Formula & Space group & Case & Functional & Result & measured \\
\hline
Ta4Re & I4/m, #87 & - & r²SCAN & lattice parameter along the a axis 7.360 Å; unit cell dimension c 3.194 Å; crystal density 17.46 g/cm³; mean distance to the closest neighbouring atom 2.763 Å; shortest Ta–neighbor distance in the first coordination shell 2.763 Å; first-shell Ta bond distance (max.) 3.367 Å & - \\
33R-silicon carbide & - & at 4 GPa & r²SCAN & lattice parameter along the a axis 3.060 Å; unit cell dimension c 82.59 Å; crystal density 3.280 g/cm³; mean distance to the closest neighbouring atom 1.874 Å; shortest C–neighbor distance in the first coordination shell 1.873 Å; first-shell C bond distance (max.) 1.882 Å & SiC (33R, R3m) at ambient pressure: a = 3.073, c = 82.94 Å; SiC (6H + 15R) at ambient pressure: density 3.22 g/cm³ (ceramic, hot-pressed, Archimedes water immersion) \\